Within HSE06, AsCs3O4 (I-42m) is found to have a calculated minimum direct band gap of 4.92 eV.